| formula | symmetry | system | method | remark | result |
|---|---|---|---|---|---|
| the reaction Mo(N(CH3)2)3(NH)* → Mo(N(CH3)2)3N* + H* on Mo/N-terminated β-Mo2N(001) | - | - | rev-vdW-DF2 | this method puts whole depositions too far uphill | surface reaction energy ΔE, each adsorbate in its own cell -0.19 eV |
| bare AlN(10-10) | - | surface Al atom (bonded to 3 N, and to O of the adsorbate; level with the adsorbate-free surface's top heavy atom) beside intact adsorbed CO2, coverage 1.08 per nm² | PBEsol ΔSCF on r2SCAN+rVV10 geometries | its lab check passed, but had no case like this | E_B(Al 2p3/2) − E_B(substrate Al 2p3/2) 1.51 eV |
| alpha-Al2O3 | R-3c | Sr on Al's site, charge -1, Sr relaxed off the site, no free-carrier scattering, 1e20 defects/cm³, averaged over directions | HSE06 (partly with r2SCAN force constants) + T-matrix and Boltzmann transport | the same calculation in r2SCAN missed its lab check on dopants that give free carriers | κ_L (300 K, defect mass perturbation only) 30.9 W/(m·K) |
| ZnInGaO4 | R3m | Ti on Ga's site | DFT (r2SCAN) | - | titanium Bader net charge at a total defect charge of +1 2.31 e |
| isolated He⁰–Bi⁰ atom pair | - | lowest potential curve found, separated-atom asymptote set to zero | scalar-relativistic CCSD(T) | not checked against measurements | interatomic potential energy U(r) at r = 0.1 Å 10044.0 eV; interatomic potential energy U(r) at r = 0.125 Å 6829.3 eV; interatomic potential energy U(r) at r = 0.15 Å 4852.1 eV; interatomic potential energy U(r) at r = 0.2 Å 2708.2 eV; interatomic potential energy U(r) at r = 0.25 Å 1685.6 eV; interatomic potential energy U(r) at r = 0.3 Å 1124.8 eV |
| am-HfO₂ with a surface OH concentration of 6.7 per nm² | - | C atom (bonded to 3 H and C) of intact adsorbed EtI, coverage 0.84 × 10¹⁴ cm⁻² | HSE06 ΔSCF on r2SCAN+rVV10 geometries | its lab check passed, but had no case like this; one small patch, and a learned potential made the glass | C 1s BE (vs. E_vac of the adsorbate-free surface, one-point calibration to experiment) 289.92 eV |
| gas-phase reaction ZnCl(OMe) → ZnHCl + HCHO | - | - | CCSD(T)//PBE0-D3(BJ) | not checked against measurements | ΔrH(298 K) 103.4 kJ/mol |
| thermal ALD of Ru on the Ru(0001) surface from alternating pulses of Ru₃(CO)₁₂ and 1,3-cyclohexadiene (CHD) | - | doses: 10 Pa for 2 s then 100 Pa for 10 s, with 5 s purges, chd: 1,3-cyclohexadiene | a mean-field microkinetic model on rev-vdW-DF2 (worse than guessing on published processes) | this model missed its lab check; the model has no sink for the precursor's carbon, so any that stays limits growth; by-products leave only because the model's crowding weakens their binding; unlimited, CVD-like growth from an endless supply of gas, with solid C favoured; not yet steady | net Ru growth per cycle at 100 °C 0.22 atoms/nm² |
| 4H-SiC | P63mc | N on C's site next to interstitial O, 4H polytype, charge -1, Cs symmetry, atom: the defect's O, with 3 Si as neighbours | DFT (r2SCAN) | further local modes may be missing | highest single-atom vibrational wavenumber with all other atoms frozen 871 cm-1; Einstein wavenumber along the intermediate principal axis (all other atoms fixed) 708 cm-1; Einstein wavenumber along the softest principal axis (all other atoms fixed) 463 cm-1 |
| a-In–Ga–Zn–O with cation ratio In:Ga:Zn = 2:1:1 | - | O atom (of a hydroxyl; neighbours Zn at 2.02 Å (which has 4 O), Zn at 2.09 Å (5 O), In at 2.17 Å (6 O); H at 0.996 Å; 1.0 Å from the defect) at interstitial H (charge +1; as a hydroxyl; nearest metals Zn at 2.4 Å, In at 2.6 Å, Zn at 2.6 Å, Ga at 2.7 Å and In at 2.8 Å) | LAK ΔSCF on r2SCAN geometries | a learned potential made the glass; includes a lasting rearrangement of the glass; without the cell's charged background, about 0.2 eV higher per unit of positive charge | O 1s core-level shift (CLS) from the mean O binding energy in the pristine film 1.13 eV |
| α-cristobalite SiO2(101) with 4.9 single silanols per nm² | - | band of the torsion of OH bonded to Si (mixed with the bend of OH bonded to Hf; one mode per cell) at the reacting site after the step Hf-O-H* + SiH3(NiPr2) → Hf-O-SiH3* + HNiPr2 (earlier: HfCl4 binds at O-H and loses Cl as HCl, then H2O replaces the grafted group's Cl with OH, releasing HCl (three times)), 1.6 nm² cell | r2SCAN+rVV10 | not checked against measurements; the product may have lower forms | absolute IR intensity A per cell (E-field perpendicular to the surface) 0.0 km/mol |
| reaction SiHN(CH₃)₂* → N(CH₃)₂* + SiH* on Ru/Si-terminated CsCl-type RuSi(110) | - | - | harmonic transition-state theory on rev-vdW-DF2 | this method missed its lab check on barriers | base-10 logarithm of the forward reaction rate constant in s⁻¹ at 200 °C 2.0; base-10 logarithm of the forward reaction rate constant in s⁻¹ at 300 °C 4.0; base-10 logarithm of the forward reaction rate constant in s⁻¹ at 400 °C 5.4; log10 of the reverse rate constant in s⁻¹ at 300 °C, per site at unit coverages 11.5 |
| K adatom on pristine freestanding monolayer h-BN | - | - | r2SCAN+rVV10 | this method missed its lab check | E_bind at the most favourable binding site, free-atom reference, positive when bound 0.19 eV; transition-state energy for penetration relative to the free atom 10.88 eV; formation energy at the most stable site, referenced to bulk K 0.73 eV; saddle-point energy for K permeation through the sheet, relative to bulk K 11.80 eV |
| isolated Be⁰–Ti⁰ atom pair | - | lowest-lying state found, unrestricted orbitals | scalar-relativistic r2SCAN | - | S² expectation value at an internuclear distance of 0.7 Å 0.00; S² expectation value at an internuclear distance of 0.8 Å 0.00; S² expectation value at an internuclear distance of 0.9 Å 0.00; S² expectation value at an internuclear distance of 1 Å 0.00; S² expectation value at an internuclear distance of 1.1 Å 0.00; S² expectation value at an internuclear distance of 1.2 Å 0.00 |
| bare Cu(100) | - | reaction HfCl4 → HfCl3* + Cl* at a full inhibitor layer of aniline (bound by aniline → C6H6N* + ½ H2; 3.9 per nm²), less one molecule per cell,, 1.01 nm² cell | optB88-vdW//r2SCAN+rVV10 | not checked against measurements | apparent barrier (transition state vs. separated reactants) -1.17 eV; activation energy from the adsorbed state 0.66 eV; shift of the transition-state energy by the inhibitor, inhibited less uninhibited surface, each at its best site -0.32 eV; reaction energy from the separated reactants to the adsorbed products -1.23 eV |
| reaction C₂H₅* + O* → CH₃CH* + OH* on the Mo(110) surface | - | - | rev-vdW-DF2 | - | TS C···H distance (bond cleavage) 1.56 Å; length of the forming H-O bond in the transition state 1.22 Å; magnitude of the TS imaginary frequency with the slab atoms held fixed 1412 cm-1; Q_ads^TS (Bader, net) -1.45 e; ZPE correction to the forward barrier -0.14 eV |
| interstitial H at the (211) twin boundary in θ-CuAl2 | - | 1.36 solute atoms per nm² | r2SCAN + Landauer transport | this method missed its lab check on pure metals' clean boundaries; may include another fault beside the boundary; may not be converged | Δγ_GB (specific resistance change from the clean GB) 0.041 fΩ m²; areal resistance 0.954 fΩ m²; mean electron reflectance 47.6 %; Landauer conductance per unit area 0.4985 ×10¹⁵ S/m² |
| elementary step HCOOH* → HCOO* + H* on Rh(111) precovered with 1.9 cyclopentadienyl groups per nm² | - | 1.57 nm² of surface per periodic cell | rev-vdW-DF2 | - | TS O···H distance (bond cleavage) 1.40 Å; magnitude of the TS imaginary frequency with the slab atoms held fixed 875 cm-1; Q_ads^TS (Bader, net) -0.38 e; ZPE correction to the forward barrier -0.18 eV |
| diamond cubic Si | - | substitutional carbon adjacent to the hydrogen interstitial (C(Si)–Hᵢ), charge -1, atom: Si with 1 C at 1.96 Å and 3 Si at 2.34 to 2.41 Å, 2.0 Å from the defect | HSE06 ΔSCF on r2SCAN geometries | such values missed their lab check; one k-point can split like atoms by about 0.3 eV; the frozen core may make Si's shifts 10 to 20% too large | Si 2p BE shift vs. pristine crystal 0.22 eV |
| fluorinated m-ZrO₂(1̄11) at a coverage of 18.0 F atoms nm⁻² | - | surface F atom (bonded to 2 Zr; 0.9 Å below the surface's top heavy atom; one of 9 alike) | PBEsol ΔSCF on r2SCAN+rVV10 geometries | its lab check passed, but had no case like this; the surface is metastable, as it has a lower form | vacuum-referenced F 1s core-level binding energy calibrated against one experimental peak 691.76 eV |
| BH3 adsorbed on Ir(111) precovered with 13.6 F per nm² | - | 1.03 nm² cell | r2SCAN+rVV10//rev-vdW-DF2 | the same calculation in rev-vdW-DF2 missed its lab check on clean surfaces | binding energy to the surface (negative if bound) -0.21 eV |
| the reaction CCHNCC* → CCHNC* + C* on Ni(111) | - | - | rev-vdW-DF2 | - | TS bond distance of the cleaving C–C bond 1.98 Å; magnitude of the TS imaginary frequency with the slab atoms held fixed 401 cm-1; Q_ads^TS (Bader, net) -1.13 e; ZPE correction to the forward barrier -0.06 eV |
| amorphous ternary oxide containing indium and gallium in a mole ratio of 1 to 1 | - | O atom (bonded to 3 In and 1 Ga; 2.90 Å from the defect) at an O vacancy holding one H (charge +1; as H on metal; the missing O was bonded to 3 In and 1 Ga; nearest metals Ga at 1.9 Å, In at 2.2 Å, In at 2.5 Å, In at 2.8 Å and In at 3.2 Å) | DFT (r2SCAN) | such values missed their lab check; a learned potential made the glass | C_Q(¹⁷O) 2.01 MHz; η_Q 0.75 |
| Ti(OH)₄(H₂O)₂ + C₃H₇NO₃ = Ti(C₃H₆NO₃)(OH)₃(H₂O) + 2 H₂O (aqueous) | - | ligand, in any protonation state: L-serinate | PBE0-D3(BJ)/SMD//B3LYP-D4 with 12 explicit outer waters | not checked against measurements, and ωB97M-V/SMD's mean absolute error on binding constants is 1.8 log units | log K_eq at 25 °C 8.3 |
| oxygen-vacancy–chlorine complex near the interface of an amorphous HfO₂ film on amorphous In₃GaZn₂O₈ | - | z = 0.1 Å into amorphous HfO₂, with z = 0 at interface 1 | DFT (r2SCAN) | one site in one model; a lower structure may be missing; not checked against measurements | detachment energy of chlorine as a free atom when the Fermi level lies at the valence band edge of amorphous In₃GaZn₂O₈ 0.89 eV; E_b(Cl) at E_F = midgap of a-In₃GaZn₂O₈ (vs. free Cl atom, E_b > 0 means bound) 1.48 eV; binding energy of Cl relative to a free Cl atom (positive if bound), Fermi level at the CBM of amorphous In₃GaZn₂O₈ 2.07 eV |
| the gas-phase reaction AlCl2(acac) → AlCl2 + acac | - | acac: acetylacetonato | a collision-limit estimate on PBE0-D3(BJ) | not checked against measurements | log10 of the upper limit to the high-pressure-limit rate constant (s⁻¹) at 200 °C -41.7; log10 of the upper limit to the high-pressure-limit rate constant (s⁻¹) at 300 °C -30.7; log10 of the upper limit to the high-pressure-limit rate constant (s⁻¹) at 400 °C -23.1 |
| bare TiN(100) | - | recoil ejection of N from the surface, kick 50° from the outward normal at a random open azimuth to the N atom, which has 5 N-Ti bonds to the surface and is outermost, 0.71 nm² cell at 0 K, one trajectory after a recoil of 12.61 eV | r2SCAN molecular dynamics | - | F_restoring on N at t = 6.34 fs 0.25 eV/Å; F_restoring on N at t = 12.65 fs 0.63 eV/Å; F_restoring on N at t = 18.67 fs 3.15 eV/Å; F_restoring on N at t = 26.6 fs 2.89 eV/Å; F_restoring on N at t = 37.5 fs 1.35 eV/Å; F_restoring on N at t = 51.65 fs 0.44 eV/Å |
| hydroxylated bixbyite In₂O₃(111), OH_br density = 3.4 nm⁻² (br = bridging) | - | reaction O-H* + O-InMe2* → (O)2InMe* + CH4 (later ligand exchange; following O-H* + InMe3 → O-InMe2* + CH4; the grafted In is bonded to one O and one OH of the surface), cell cross-section 1.78 nm² parallel to the surface | HSE06-D3(BJ)//r2SCAN+rVV10 | r2SCAN+rVV10 missed its lab check on barriers; a lower path may exist | E_a 1.56 eV; reverse barrier from an intermediate 0.99 eV |
| short-circuited RuO₂(101)/wz-GaN(0001)/RuO₂(101) heterostructure with each electrode terminated by its O plane | - | 8 cation planes thick, rutile RuO2 strained to fit the film, single domain, at the interface that the polarization points toward | r2SCAN+rVV10 | not checked against measurements; the electrode is strained by up to 5.2%; an electrode reconstructed; an interface reacted | out-of-plane separation Δz between the film's outermost cations and the electrode's terminating plane 1.74 Å; electrode rumpling (first atomic layer) 0.09 Å; QTAIM charge per unit area on the closer half of the electrode -4.08 e/nm²; average net charge on the film's outermost nitrogen atoms from Bader analysis -1.59 e; furthest extent of the film's nitrogen beyond its last cation layer towards the electrode -0.50 Å |
| V_O near the a-HfO₂/a-InGaZnO₄ interface | - | 0.5 Å into the amorphous InGaZnO4 from interface 2, total charge 0, reaction: the O vacancy + H2 → 2 H on its cations | r2SCAN+rVV10 | one path at one site in one model; the H2 is bound to the site; not checked against measurements | E_a,rev 0.61 eV |
| a-SiCN:H with 21 at.% H (modeled as Si₄₆N₃₂C₂₆H₂₈) | - | reaction Si-N + H2O → Si-OH + H-N of one molecule with one Si-N bond, N bound to 3 Si is displaced from Si with 3 N and 1 C ligands, at a single representative 1.79 Å bond forming Si–N–Si angles of 116° and 120° | r2SCAN+rVV10 | this method missed its lab check on reaction energies; the glass is a bond-switching model; this glass's gap and easiest reactions may be those of defects; the attacked bond doesn't fully break | Gibbs free energy of reaction at 25 °C with each gas at 1 bar 1.05 eV; Gibbs free energy of reaction at 400 °C with each gas at 1 bar 1.71 eV; Gibbs free energy of reaction at 900 °C with each gas at 1 bar 2.55 eV |
| Co substituting for Ru at the Σ3 (111)[1-10] symmetric tilt grain boundary in CsCl-type RuAl | - | 6.49 solute atoms per nm² | DFT (r2SCAN) | - | closest Co-Ru approach 2.27 Å; closest Co-Al approach 2.45 Å; cobalt solute charge by Bader partitioning -1.09 e; expansion normal to the boundary relative to the clean boundary -0.19 Å |